First-principles data

chalcopyrite AIS, Te at the S position (Te_S), 1 in 16
functional: DFT-HSE06
calculated widest gap near the Fermi level: 1.417 eV
calculated gap between filled and empty levels: 1.417 eV
measured: undoped AgInS2 (chalcopyrite, I-42d): band gap 1.9 eV (direct, at unspecified low temperature, electroreflectance)

Ni3P (space group Cmcm), (001) surface, 16.4 Å film
functional: DFT (LDA)
density of states within about 0.2 eV of the Fermi level: 0.560 states/eV per atom

K2PtH4(100) surface (space group P4_2/mnm, No. 136), 13.9 Å film
functional: DFT-HSE06
surface energy: 0.22 J/m²

SrAl2S2Se2 (space group Cccm, No. 66)
functional: DFT-PBEsol
transverse speed of sound in a polycrystal: 2.545 km/s
elastic Debye temperature: 289.5 K

Hf2Nb2CN3 (space group P4/mmm, No. 123), neutral Nb antisite on the Hf site (Nb_Hf) (next to 2 C and 4 N), 32-atom cell
functional: HSE03
density of states within about 0.4 eV of the Fermi level: 0.343 states/eV per atom

Ti5Si4 (space group P4_12_12, No. 92), Zr at the Ti position (Zr_Ti) (14-fold site), 1 in 20
functional: DFT-PBEsol
substitution energy: 0.51 eV

Na2CdSiSe4 (space group I-42m)
functional: DFT-HSE06
mean electron effective mass: 0.21 electron masses

Nb4Ag3AuIn4 (space group Imm2, No. 44)
functional: PET-OMat-S (machine-learned potential)
bulk modulus: 104 GPa

Mg4Sc5Au (space group P4/mmm, No. 123), neutral missing Sc atom (V_Sc) (site 1 of 3), 40-atom cell
functional: DFT-PBEsol
density of states within about 0.4 eV of the Fermi level: 1.078 states/eV per atom

CrIr3 (space group Pm-3m, No. 221)
functional: DFT-r2SCAN
density of states within about 0.4 eV of the Fermi level: 0.701 states/eV per atom
spin polarisation near the Fermi level: 34.98 %
shear modulus (Hill average): 218.0 GPa
Young's modulus (Hill average): 530.9 GPa
elastic constant C11: 532.7 GPa
elastic constant C12: 203.8 GPa

NiAu(001) surface (space group P4/nmm, No. 129), 6.9 Å film
functional: r2SCAN+rVV10
surface energy: 1.30 J/m²

MgZnGa(11-20) surface (space group P-6m2, No. 187), 13.0 Å film
functional: PBEsol+D3(BJ)
remark: doubtful: it includes the strain energy of another functional's geometry
surface energy: 1.39 J/m²

CuHg2GaSe4 (space group I-42m, No. 121), Cd at the Hg position (Cd_Hg), 1 in 8
functional: DFT (LDA)
calculated gap between filled and empty levels: 0.000 eV

In4GaB3Sb8 (space group P3m1, No. 156)
functional: DFT-r2SCAN
calculated band gap: 0.00 eV

Y2SiSe (space group I41/amd), (101) surface, 10.3 Å film
functional: DFT-PBEsol
density of states within about 0.2 eV of the Fermi level: 0.230 states/eV per atom

Hf2FeCoNi5 (space group P-1)
functional: DFT-PBEsol
volume: 12.3 Å³ per atom